Computed values

When Ba2PdPtTe2 (Pc) is calculated with DFT (PBEsol), the average nearest-neighbor distance around Pd (CN = 3) is 2.660 Å and the average nearest-neighbor distance around Pt (CN = 3) is 2.664 Å.